DFT results

With EAM (force field), we obtain for the PtAu (11-20) surface [#187] (4.2 Å thick) a surface energy σ of 0.85 J/m^2.

With PBE, we obtain for the InAlN2 (11-20) surface [#156] (8.3 Å thick) (remark: doubtful: it includes the strain energy of another functional's geometry) a surface energy σ of 1.25 J/m^2.

Calculations on the (10-10) surface of TaMoN2 [P-3m1] (7.5 Å film) with PBE yield a surface energy σ of 2.01 J/m^2.

Calculations on the HfSiO4 (1 1 0) surface [#216] (5.8 Å thick) with PBE yield a surface energy σ of 1.50 J/m^2.

Calculations on the Ta2O5 (0 1 0) surface [#59] (19.5 Å thick) with vdW-DF-C09 (remark: doubtful: it includes the strain energy of another functional's geometry) yield a surface energy σ of 1.02 J/m^2.

Calculations on the (110) surface of NiCuAl2 [P4/mmm] (8.3 Å film) with WC (remark: doubtful: it includes the strain energy of another functional's geometry) yield a surface energy σ of 1.51 J/m^2.

Calculations on the InGaNSb (11-20) surface [#160] (9.7 Å thick) with PET-OMat-S (machine-learned potential) yield a surface energy σ of 0.22 J/m^2.

With PET-OMat-S (machine-learned potential), we obtain for the CoAgAs4 (0 1 0) surface [#14] (9.0 Å thick) a surface energy σ of 0.47 J/m^2.

With PET-OMAD-S (machine-learned potential), we obtain for the AlCu (11-20) surface [#166] (6.9 Å thick) a surface energy σ of 1.39 J/m^2.

With PET-OMAD-S (machine-learned potential), we obtain for the Bi3SbSe3Te3 (0 1 0) surface [#8] (4.2 Å thick) a surface energy σ of 0.29 J/m^2.

With MACE-MPA-0 (machine-learned potential), we obtain for the SrZn2AsSb (11-20) surface [#156] (4.3 Å thick) a surface energy σ of 0.46 J/m^2.

With optB88-vdW, we obtain for the GeSc2Se2Te2 (0 1 0) surface [#44] (8.7 Å thick) a surface energy σ of 0.41 J/m^2.

With WC, we obtain for the BaAl2Si2 (0 1 0) surface [#62] (6.4 Å thick) (remark: doubtful: it includes the strain energy of another functional's geometry) a surface energy σ of 0.97 J/m^2.

Calculations on the rutile VO2 (1 0 0) surface (11.3 Å thick) with PET-OMat-S (machine-learned potential) yield a surface energy σ of 1.03 J/m^2.

Calculations on the GeSiO4 (1 0 0) surface [#31] (8.4 Å thick) with PBEsol yield a surface energy σ of 2.32 J/m^2.

Calculations on the Fe2CoNi (1 0 0) surface [#119] (6.9 Å thick) with MEAM (force field) yield a surface energy σ of 2.30 J/m^2.